{"formula": "Ge6SiC5", "sg": "Cm, No. 8", "xc": "WC", "remark": "doubtful: it includes the strain energy of another functional's geometry", "formation energy [eV per atom]": 0.70}